First-principles data

When the reaction 5 Ti(C6H6)2(g) + 3/2 Si3H8(g) → Ti5Si3(s) + 10 C6H6(g) + 3 H2(g) + 3/2 SiH4(g) is calculated with optB88-vdW//rev-vdW-DF2 (remark: this method missed its lab check, putting depositions too far uphill), the electronic reaction energy is -6.37 eV, the reaction free energy with each gas at 1 bar (200 °C) is -10.98 eV, the reaction free energy with each gas at 1 bar (300 °C) is -11.93 eV and the reaction free energy with each gas at 1 bar (400 °C) is -12.86 eV.
When an O atom (bonded to 2 In and 2 Zn; 3.64 Å from the defect) at an O vacancy (charge +2; the missing O was bonded to 2 In and 2 Zn; nearest metals In at 2.2 Å, Zn at 2.2 Å, In at 2.3 Å, Zn at 2.8 Å and Zn at 3.4 Å) in amorphous oxide of In and Zn in the atomic ratio 1:2 is calculated with r²SCAN (remark: not checked against measurements; a learned potential made the glass; without the cell's charged background, about 0.2 eV higher per unit of positive charge; with the core hole its sign may differ), the initial-state O 1s binding-energy shift (relative to its element's mean in the defect-free film) is 0.17 eV and the initial-state O 1s binding-energy shift (relative to the same atom without the defect) is 0.17 eV.